We ran DFT (PBEsol) on zincite (zinc monoxide) ((0001)-plane biaxial strain: +2%) and found that its C13 is 101.4 GPa, its C33 is 178.1 GPa, its C44 is 39.12 GPa, its strain energy per atom is 5.281 meV per atom, its average of the two in-plane principal stresses (tension taken as positive) is 4.123 GPa and its Poisson's ratio (Voigt–Reuss–Hill average) is 0.362. When unstrained ZnO (P63mc) is measured, the C33 is 210.9 GPa (single crystal) and the Poisson's ratio is 0.348 (ceramic, 298 K, 1.8% porosity). When unstrained ZnO (hexagonal, P63mc) is measured, the C44 is 42.5 GPa (single crystal, 293 K). When unstrained ZnO (wurtzite, P63mc) is measured, the C13 is 106.1 GPa (298 K).
When AlRhRuNb [P4mm, No. 99] is calculated with DFT (PBEsol), the C13 is 193.0 GPa, the C33 is 305.5 GPa, the C44 is 110.7 GPa, the polarization-averaged intraband plasma energy is 4.868 eV, the basal-plane Drude plasma energy ħω_p is 5.021 eV and the ωp ∥ c is 4.545 eV.
When Mo2Nb [P-3m1, No. 164] is calculated with r2SCAN meta-GGA, the C13 is 191.7 GPa, the C33 is 318.1 GPa, the C44 is 120.4 GPa, the polarization-averaged intraband plasma energy is 7.959 eV, the basal-plane Drude plasma energy ħω_p is 7.902 eV and the ωp ∥ c is 8.072 eV.
When Sr2AsBr [R-3m] is calculated with WC, the C13 is 21.68 GPa, the C33 is 42.54 GPa, the C44 is 20.83 GPa, the Poisson's ratio (Voigt–Reuss–Hill average) is 0.251, the polycrystalline longitudinal sound velocity is 3.698 km s⁻¹ and the vt (polycrystal) is 2.131 km s⁻¹.
We ran DFT (PBEsol) on wurtzite beryllium monoxide [P6_3mc, No. 186] and found that its C13 is 91.17 GPa, its C33 is 479.9 GPa, its C44 is 138.6 GPa, its Poisson's ratio (Voigt–Reuss–Hill average) is 0.214, its polycrystalline longitudinal sound velocity is 11.86 km s⁻¹ and its vt (polycrystal) is 7.159 km s⁻¹. Experimentally, it has a C13 of 88.48 GPa (single crystal), a C33 of 494 GPa (bromellite), a C44 of 147.7 GPa (bromellite, single crystal), a Poisson's ratio of 0.26 (ceramic, 99.5% BeO), a longitudinal speed of sound of 12.05 km/s (bromellite, polycrystal, 298 K, ultrasonic interferometry) and a transverse speed of sound of 7.3 km/s.
When AlSrGeH [P3m1, No. 156] ((0001)-plane biaxial strain: -1%) is calculated with DFT (PBEsol), the C13 is 24.88 GPa, the C33 is 63.78 GPa, the C44 is 44.02 GPa, the strain energy per atom is 1.988 meV per atom, the average of the two in-plane principal stresses (tension taken as positive) is -1.719 GPa and the Poisson's ratio (Voigt–Reuss–Hill average) is 0.193.
When ordered Si0.5Sn0.5 [R-3m, No. 166] is calculated with DFT (PBEsol), the C13 is 40.56 GPa, the C33 is 114.5 GPa, the C44 is 22.94 GPa, the Poisson's ratio (Voigt–Reuss–Hill average) is 0.330, the Vickers hardness (empirical model) is 3.092 GPa and the polycrystalline longitudinal sound velocity is 4.205 km s⁻¹.
When NbCoCuAl [P4mm] is calculated with DFT (PBEsol), the C13 is 141.1 GPa, the C33 is 251.3 GPa, the C44 is 129.9 GPa, the polarization-averaged intraband plasma energy is 4.700 eV, the basal-plane Drude plasma energy ħω_p is 5.326 eV and the ωp ∥ c is 3.089 eV.
We ran DFT (PBEsol) on niobium monophosphide [P-6m2, No. 187] and found that its C13 is 157.7 GPa, its C33 is 413.9 GPa, its C44 is 199.6 GPa, its Poisson's ratio (Voigt–Reuss–Hill average) is 0.249, its polycrystalline longitudinal sound velocity is 7.386 km s⁻¹ and its vt (polycrystal) is 4.271 km s⁻¹.
When TiKS2 [P-3m1, No. 164] is calculated with r2SCAN meta-GGA, the C13 is 32.62 GPa, the C33 is 138.7 GPa, the C44 is 35.21 GPa, the polarization-averaged intraband plasma energy is 2.929 eV, the basal-plane Drude plasma energy ħω_p is 3.567 eV and the ωp ∥ c is 0.536 eV.
When cadmium germanium nitride [R-3m, No. 166] is calculated with DFT-LDA, the C13 is 110.2 GPa, the C33 is 386.8 GPa, the C44 is 51.47 GPa, the Poisson's ratio (Voigt–Reuss–Hill average) is 0.309, the polycrystalline longitudinal sound velocity is 6.258 km s⁻¹ and the vt (polycrystal) is 3.287 km s⁻¹.
When Ga2ScN3 [I-4m2] is calculated with DFT (PBEsol), the C13 is 138.6 GPa, the C33 is 232.2 GPa, the C44 is 71.12 GPa, the Poisson's ratio (Voigt–Reuss–Hill average) is 0.335, the polycrystalline longitudinal sound velocity is 7.060 km s⁻¹ and the vt (polycrystal) is 3.521 km s⁻¹.